Calculated properties

crystal, space group, system, functional, remark, result
trigonal CrNiSe2, P-3m1, uniaxial [1-100] strain of +0.8%, DFT (PBEsol), -, volume 16 Å³ per atom
Dion–Jacobson CsCa2Nb3O10, P4/mmm, -, DFT (PBE), doubtful, hole mass (harmonic mean over directions) 2.336 m_e